crystal & system & method & remark & result \\
\hline
vacuum-separated Hf$_{0.5}$Zr$_{0.5}$O$_2$ (011) slab containing 8 cation planes and constructed from the non-centrosymmetric orthorhombic structure (space group Pca2_1) & 4 H$_2$O adsorbed per side and 1 H⁺ moved to the negative side from the positive side for every 37 Å², alternately stacked Hf and Zr planes, polar direction parallel to c & r2SCAN+rVV10 & not checked against measurements & polar displacement in the middle of the film as a fraction of the bulk value, along the bulk displacement direction 105 %; magnitude of the in-plane cation–anion polar displacement at the film center 0.207 Å; relative cation–anion displacement at the centre of the film (positive for cations shifted towards the positive surface) 0.223 Å \\
vacuum-separated HfO$_2$ (110) slab containing 5 cation planes and constructed from the non-centrosymmetric orthorhombic structure (space group Pca2_1) & polar c axis, bare surfaces & r2SCAN+rVV10 & not checked against measurements & polar displacement in the middle of the film as a fraction of the bulk value, along the bulk displacement direction 99 %; magnitude of the in-plane cation–anion polar displacement at the film center 0.284 Å; magnitude of the out-of-plane cation–anion polar displacement at the film center 0.004 Å \\
vacuum-separated ZrO$_2$ (001) slab containing 4 cation planes and constructed from the non-centrosymmetric orthorhombic structure (space group Pca2_1) & polar direction c, 27 Å² surface cell with 1 H⁺ attached to the negative face and 1 OH⁻ to the positive face & r2SCAN+rVV10 & not checked against measurements & polar displacement in the middle of the film as a fraction of the bulk value, along the bulk displacement direction 113 %; magnitude of the in-plane cation–anion polar displacement at the film center 0.032 Å; relative cation–anion displacement at the centre of the film (positive for cations shifted towards the positive surface) 0.326 Å \\